Calculated properties

harmonic transition-state theory on rev-vdW-DF2 predicts that the reaction Rh(CH2CHCHCH2)(Cp)* + O* → Rh(Cp)* + CH2CHCHCH2O* on Rh(211) precovered with 7.9 O per nm² (A = 1.78 nm²) (remark: this method missed its lab check on clean surfaces' barriers; the layer rearranges into a higher form than its reference, and a lower one may exist; may be too fast, as any rise to the separated fragments isn't counted) has a log10 of the forward rate constant in site⁻¹ s⁻¹ at 200 °C and unit coverages of -8.3, a log10 of the forward rate constant in site⁻¹ s⁻¹ at 300 °C and unit coverages of -4.3 and a log10 of the forward rate constant in site⁻¹ s⁻¹ at 400 °C and unit coverages of -1.5.